Within r2SCAN+rVV10 with HSE06 band edges, Se vacancy in BaAgScTe2Se (Cmcm) (in the growth that favours it most) (remark: further charges may be stable; By its imaginary polar vibration the perfect crystal would distort at 0 K, and these numbers are for the undistorted form) is found to have a formation energy at the VBM for charge state +2 of 0.64 eV, a formation energy at the VBM for charge state +1 of 0.88 eV and a formation energy at the VBM for charge state 0 of 1.14 eV.

Within r2SCAN with HSE06 band edges, interstitial S in Ag2TeS3 (Cc) (in the growth that favours it most) is found to have a formation energy at the VBM for charge state +2 of 0.20 eV, a formation energy at the VBM for charge state +1 of 0.38 eV, a formation energy at the VBM for charge state 0 of 1.15 eV, a formation energy at the VBM for charge state -1 of 2.68 eV and a formation energy at the VBM for charge state -2 of 4.87 eV.

Interstitial Li in Si5O(PO4)6 (R-3) (in the growth that favours it most) was studied in r2SCAN with HSE06 band edges (remark: further charges may be stable), where its formation energy at the VBM for charge state +1 equals -2.75 eV.

Within r2SCAN with HSE06 band edges, the point defect V$_\text{Se}$ in stannite-type Cu$_2$ZnGeSe$_4$ (at the allowed chemical potentials that minimize its formation energy) (remark: further charges may be stable) is found to have a formation energy at the VBM for charge state 0 of 1.71 eV.